DFT results

* silicon (100)-(2×1) with a single chlorine on each dimer atom, etch step (*Ge)(*Si)(*SiCl)SiCl → the surface without it + SiCl2(g) (SiCl2 leaving, with its neighbour's Cl; Ge in place of one of the site's Si neighbours), cell area 1.18 nm²: rev-vdW-DF2//r²SCAN+rVV10 (remark: r2SCAN+rVV10 missed its lab check on barriers; for the first to leave a perfect terrace) barrier height 4.20 eV, reverse activation energy from the adsorbed products 0.12 eV, highest overall barrier between any state and a later state, with the desorption step counted 4.63 eV
* a single Sb adatom on bare β-Mo2N(001), unreacted with the surface: r²SCAN+rVV10 (remark: this method missed its lab check; the slab's magnetism may be an artefact) −E_ads, relative to the free atom (positive for stable adsorption) 4.72 eV
* H-transfer step from adsorbed SiH2N(CH3)2 to the Mo(321) surface, SiH2N(CH3)2* → SiHN(CH3)2* + H*: harmonic transition-state theory on r²SCAN+rVV10//rev-vdW-DF2 (remark: the same calculation in rev-vdW-DF2 missed its lab check on barriers) lg(k_fwd/s⁻¹) at 200 °C 12.6, lg(k_fwd/s⁻¹) at 300 °C 12.7, lg(k_fwd/s⁻¹) at 400 °C 12.8, log10(k_rev/s⁻¹) at 300 °C, per site at unit coverages 6.7
* indium antimonide (InSb), ruthenium interstitial defect (Ru_{i}): HSE06 (remark: an unsure finite-size correction; a lower state may be missing; spin-orbit coupling matters here, and is left out; a less sure level; less sure for a partly filled d or f shell; the guest may have taken a host atom's site; this method missed its lab check) transition level ε(0/1+) measured from the VBM 0.22 eV, transition level ε(0/1+) measured down from the CBM 0.14 eV
* the gas-phase dissociative electron attachment e⁻ + CoI(CO)2 → Co(CO)2 + I⁻: r²SCAN-D4//ωB97X-D3(BJ) (remark: not checked against measurements; the double hybrid and the other functionals disagree) thermodynamic energy threshold E_thr at 0 K -0.26 eV
* W-site Bi in free-standing 2H-WSe2 single layer: rev-vdW-DF2 (remark: such values missed their lab check) transition level ε(0/1+) measured from the VBM -0.05 eV, transition level ε(0/1+) measured down from the CBM 1.65 eV, ε(+1/0) − E_vac -5.37 eV, transition level ε(1−/0) measured from the VBM 0.77 eV, transition level ε(1−/0) measured down from the CBM 0.83 eV, ε(0/-1) − E_vac -4.55 eV
* reaction [Ce(H2O)8]³⁺ + Cl⁻ ⇌ [CeCl(H2O)7]²⁺ + H2O in aqueous solution: ωB97M-V/C-PCM//B3LYP-D4 with no outer waters (remark: the same calculation in ωB97M-V/SMD missed its lab check) log stability constant (log₁₀ K) at 25 °C 8.3
* Ta in place of one Al atom 2.8 Å below the Al-terminated RuAl(100) surface: rev-vdW-DF2 (remark: this method missed its lab check on pure metals) Ta-for-Al substitution energy vs. solid tantalum and aluminum -0.25 eV, segregation energy E_seg with respect to the same type of site at a depth of 5.8 Å (negative if this site is favoured) 0.22 eV
* Si–N bond-breaking reaction between OH⁻ and a cluster mimicking silicon nitride (Si(NH2)(OH)2-N(SiH3)2) under aqueous conditions, 3 additional explicit water molecules, 1 M etchant, associative mechanism: LC-ωPBE-D3(BJ)/SMD//B3LYP-D4 (remark: this method missed its lab check; ωB97M-V's Si-N barriers are far below those from measured etch rates) free energy of activation ΔG_act (25 °C, max. rise from reactants or any prior minimum) 54.4 kJ/mol, lg(k/s⁻¹) per bond from Eyring theory at 25 °C and c(etchant) = 1 mol/L 3.3
* amorphous InGaZnO4 of low density (5.53 g/cm³), Ga atom (neighbours O at 1.80, 1.82 and 1.86 Å; H at 1.69 Å; nearest metal Ga at 3.15 Å; 1.69 Å from the defect) at an O vacancy holding one H (charge -1; as H on metal; the missing O was bonded to 3 In and 1 Ga; nearest metals Zn at 1.4 Å, In at 1.8 Å, In at 2.3 Å, Ga at 3.0 Å and Ga at 3.5 Å): HSE06 on r²SCAN geometries (remark: such values missed their lab check; a learned potential made the glass; metals trap two of the electrons, and in HSE06 such forms are almost never as stable as charge +1; includes a lasting rearrangement of the glass) ⁷¹Ga NMR quadrupolar coupling parameter C_Q -21.5 MHz, η (EFG) 0.78
* gas-phase dissociative electron attachment e⁻ + SiH2(NHtBu)2 → SiH2(NHtBu)⁻ + NHtBu: ωB97M-V//ωB97X-D3(BJ) (remark: not checked against measurements) thermodynamic energy threshold E_thr at 0 K 3.19 eV
* amorphous Al2O3 with 7.2 OH groups/nm², surface O atom (bonded to H and 2 Al; donating an H bond to O; 2.6 Å below the adsorbate-free surface's top heavy atom) beside intact adsorbed ZrCl4, 0.90 nm⁻² coverage: r²SCAN on r²SCAN+rVV10 geometries (remark: one small patch, and a learned potential made the glass; the surface is metastable, as it has a lower form; a bond of the surface opens) O Bader charge (ground state) -1.54 e, Bader charge of O with the core hole (hole charge included) -0.91 e
* wz-GaN with a cation-site B concentration of 8.33%, (0001) film, in-plane biaxial strain +1%, a single quasi-random Ga44B4N48 configuration: LDA (remark: not checked against measurements) basal-plane static dielectric constant at fixed strain 10.16, εzz (static, z ∥ c) at constant strain 11.02
* C (Fd-3m), interstitial Cu, charge +1, no free-carrier scattering: HSE06 (partly with r²SCAN force constants) + T-matrix and Boltzmann transport (remark: the same calculation in r2SCAN missed its lab check on dopants that give free carriers; may not be converged in the phonon mesh; from a small supercell, whose images affect the defect strongly) lattice heat conductivity for 1 × 10¹⁷ defects per cubic centimetre at room temperature 2520 W/(m K), κ_lat(300 K) at a defect concentration of 1×10¹⁸ cm⁻³ 2220 W/(m K), κ_lat(300 K) at a defect concentration of 1×10¹⁹ cm⁻³ 1270 W/(m K), lattice heat conductivity for 1 × 10²⁰ defects per cubic centimetre at room temperature 291 W/(m K), phononic thermal conductivity at room temperature with 1 × 10²¹ defects per cubic centimetre 46.5 W/(m K)
* cleavage of the Si–N bond in the silicon nitride model cluster Si(NH2)3-NHSiH3 by aqueous HF2⁻ in the presence of NH4⁺, 1 M pre-complexed etchant, +3 explicit H2O, associative route: r²SCAN-D4/SMD//B3LYP-D4 (remark: this method missed its lab check; probably overstates the barrier, as another protonated group would leave first; ωB97M-V's Si-N barriers are far below those from measured etch rates) effective activation Gibbs energy at 25 °C (maximum rise above the lowest preceding minimum, reactants and off-path minima included) 40.9 kJ/mol, log10 of the Eyring rate constant per bond (s⁻¹) at 25 °C and 1 M preassociated etchant 5.6
* Cu at the coincidence interface of Ru(0001) with β-Si3N4(0001), solute replacing the most compressed Ru atom, one per 1.58 nm², 25:3 surface-cell coincidence, 30° rotation, strain on Si3N4 2.6% and 2.6%: r2SCAN (remark: not checked against measurements; an idealized interface, with no sites tried inside the Si3N4) E_seg vs. substitutional solute in bulk Ru (E_seg < 0: segregation favored) -0.34 eV
* amorphous In-Ga-Zn-O (In:Ga:Zn = 1:1:4), O atom (bonded to 1 In and 3 Zn; 3.07 Å from the defect) at an O vacancy holding one H (charge +1; as H on metal; the missing O was bonded to 4 Zn; nearest metals Zn at 1.9 Å, Zn at 2.1 Å, Zn at 2.4 Å, Zn at 2.8 Å and Zn at 2.9 Å): LAK on r²SCAN geometries (remark: such values missed their lab check; a learned potential made the glass) ¹⁷O quadrupole coupling constant (C_Q) -2.80 MHz
* cubic cobalt monosilicide (CoSi) (P213, cubic), O at a vacancy trap on the Si sublattice, O adjacent to 1 Si and 3 Co: PBEsol on rescaled r²SCAN geometries (remark: not checked against measurements) binding energy Eb between the vacancy and the O interstitial (zero-point vibrations omitted, positive if binding is favourable) 2.11 eV, energy released when the vacancy captures an interstitial O atom (positive if exothermic, with r²SCAN zero-point correction) 2.14 eV
* surface reaction IrCl3(ads) + Si(ads) → IrCl2(ads) + SiCl(ads) on Ir(111): harmonic transition-state theory on rev-vdW-DF2 (remark: this method missed its lab check on barriers; a bond is so stretched that an adsorbate may be little more than its pieces; the barrier may be too low, as DFT didn't follow the whole path) log10(k_rev/s⁻¹) at 300 °C, per site at unit coverages 3.9
* TiI4/TiN(100) adsorption system with a bare substrate, 0.86 intact molecules per nm²: r²SCAN+rVV10 (remark: this method missed its lab check) adsorption energy, negative when adsorption is favourable -4.49 eV
* Si–Cl bond cleavage in SiCl2(OH)-Cl by F⁻ in aqueous solution, 3 additional explicit water molecules, 1 M etchant, associative mechanism: DLPNO-CCSD(T)/CBS//B3LYP-D4 plus ωB97M-V/SMD solvation (remark: this method missed its lab check) reactant-complex free energy at 25 °C, referenced to the free reactants 7.4 kJ/mol, ΔG‡(TS1) vs. separated reactants (Si–F formation, 25 °C) 39.8 kJ/mol, free energy of the adduct intermediate relative to the isolated reactants at 25 °C -32.1 kJ/mol, ΔG(isolated reactants → transition state 2) for cleavage of the Si–Cl bond at 25 °C -27.7 kJ/mol, relative Gibbs energy of the post-reaction complex (25 °C, separated reactants as zero) -56.4 kJ/mol
* hydroxylated monoclinic ZrO2 (-111) surface with a bridging OH density of 4.5 nm⁻², reaction O-H* + MoO2Cl2 → O-MoO2Cl* + HCl at a full inhibitor layer of butanal (bound by butanal + H* → C4H9O*; 3.0 per nm²), less one molecule per cell,, supercell area 1.33 nm², p_gas = 10 Pa: transition-state theory on HSE06-D3(BJ)//r²SCAN+rVV10 (remark: not checked against measurements; from a constrained structure, not a true saddle; the products lie above the transition state; with estimated vibrations) Arrhenius activation energy at 400 °C, relative to the adsorbed state 1.07 eV, log10 of the rate constant from the adsorbed state in s⁻¹ at 400 °C 5.2, log10 of the reactive sticking probability at 400 °C 0.0
* Ru interstitial in a-HfO2, q = 0, mean over supercells: DD-PBE0 on r²SCAN geometries (remark: not checked against measurements; a learned potential made the glass; a lower path may be missing) energy barrier to migrate 10 Å from the most stable site 3.21 eV
* an isolated pair of neutral He and Cu atoms, lowest electronic state found, head-on collision, by centre-of-mass energy: scalar-relativistic CCSD(T) (remark: not checked against measurements) closest-approach distance at 1000 eV 0.223 Å, closest-approach distance at 3000 eV 0.1238 Å
* wurtzite AlN with P on 8.33% of the anion sites, stress-free, Al48P4N44 cell: PBEsol longitudinal bulk acoustic wave velocity along the c axis, open circuit 10.62 km s⁻¹
* Cu adatom on a free-standing 1T-HfS2 monolayer containing a single top-layer S vacancy: r²SCAN+rVV10 (remark: not checked against measurements) through-layer migration barrier for an atom landing on the upper face, relative to its landing site 1.53 eV, Ea for penetration of the sheet from below, from the landing site 0.52 eV
* the gas-phase reaction Ga(nPr)Cl2 → GaHCl2 + propene: transition-state theory on r²SCAN-D4//PBE0-D3(BJ) (remark: not checked against measurements) log10 of the first-order rate coefficient at the high-pressure limit, in s⁻¹, at 200 °C -5.8, log10 of the first-order rate coefficient at the high-pressure limit, in s⁻¹, at 300 °C -2.5, log10 of the first-order rate coefficient at the high-pressure limit, in s⁻¹, at 400 °C -0.2
* I in place of one Si atom 2.7 Å below the Si-terminated IrSi(011) surface, axes b < a < c: RPBE on rescaled rev-vdW-DF2 geometries (remark: the same calculation in rev-vdW-DF2 missed its lab check on pure metals; a whole plane shifted sideways, so it may depend on the slab's size) substitutional formation energy E_f (μ_I from gaseous HI minus 1/2 H2, μ_Si from bulk solid Si) 4.52 eV
* rhombohedral B13C2, relaxed using the r2SCAN functional: HSE06 Sharvin conductance per unit area through the (0001) plane 0.493 ×10¹⁵ S/m², Sharvin conductance per unit area through the (10-10) plane 0.341 ×10¹⁵ S/m², Sharvin conductance per unit area through the (11-20) plane 0.339 ×10¹⁵ S/m², Sharvin conductance per unit area through the (10-11) plane 0.360 ×10¹⁵ S/m²
* Cu(100), with half a layer of Cl in fourfold hollows (c(2×2)), recoil ejection of Cl from the surface, kick along the outward normal to the Cl atom, which has 4 Cl-Cu bonds to the surface and is outermost, 1.01 nm² cell at 0 K: r²SCAN molecular dynamics (remark: this method missed its lab check on differences between elements' cohesive energies; the fragment may still share charge with the slab where its flight was stopped) Eth for recoil ejection 3.56 eV, ratio of threshold recoil energy to frozen-atom removal energy 1.04
* interstitial H near the interface of Al2O3 on GaN(0001), 1.3 Å into the GaN from interface 1, the Ga face, (0001), of GaN against Al2O3, bonded to 1 N at charge +1, bonded to 1 Ga at charge -1: HSE06 (remark: one site in one model; a metastable level; the H stays a proton, with its electrons on the stack's own atoms; this method missed its lab check; includes rebonding) position of the vertical 0 → +1 level above the top of the valence band of GaN 1.62 eV, relaxation energy after the vertical transition from charge 0 to +1 1.44 eV, mass-weighted distortion ΔQ (+1/0) 10.0 amu^½ Å
* H-transfer step from adsorbed NHNH to the Pt(111) surface, NHNH* → NHN* + H*: harmonic transition-state theory on optB88-vdW//rev-vdW-DF2 (remark: the same calculation in rev-vdW-DF2 missed its lab check on barriers) lg(k_fwd/s⁻¹) at 200 °C 7.1, lg(k_fwd/s⁻¹) at 300 °C 8.2, lg(k_fwd/s⁻¹) at 400 °C 9.0, log10(k_rev/s⁻¹) at 300 °C, per site at unit coverages 4.7, base-10 logarithm of the reactive sticking coefficient at 300 °C 0.0